Calculated properties

compound, case, functional, remark, core-level Mg 2p binding-energy shift (relative to the perfect crystal) [eV]
rock-salt magnesium oxide, "H_{i}, charge -1, atom: Mg with 1 H at 1.76 Å and 6 O at 2.14 to 2.25 Å, 1.8 Å from the defect", PBEsol ΔSCF on r2SCAN geometries, "such values missed their lab check, which had only other elements; the frozen core may make Mg's shifts 10 to 20% too large", -0.43